When a surface O atom (bonded to 2 Hf, and to C of the adsorbate; accepting an H bond from O; 0.1 Å below the adsorbate-free surface's top heavy atom) beside intact adsorbed hexafluoroacetylacetone (enol) on monoclinic HfO2(001) hydroxylated to 7.6 bridged OH groups/nm² (coverage 0.95 per nm²) is calculated with PBEsol ΔSCF on r²SCAN+rVV10 geometries (remark: its lab check passed, but had no case like this; at best metastable, as a reacted form is lower), the O 1s binding energy (referenced to the vacuum level of the adsorbate-free surface, calibrated to one measured line) is 537.09 eV and the O 1s binding energy shift relative to the substrate peak is 1.69 eV. We ran HSE06 ΔSCF on r²SCAN+rVV10 geometries on a surface O atom (bonded to H and Si, and to Sr of the adsorbate; 0.4 Å below the adsorbate-free surface's top heavy atom) beside intact adsorbed SrCp2 on α-cristobalite SiO2(101) with 4.9 single silanols per nm² (coverage 0.61 per nm²) (remark: its lab check passed, but had no case like this) and found that its O 1s binding energy (referenced to the vacuum level of the adsorbate-free surface, calibrated to one measured line) is 537.75 eV and its O 1s binding energy shift relative to the substrate peak is -0.20 eV.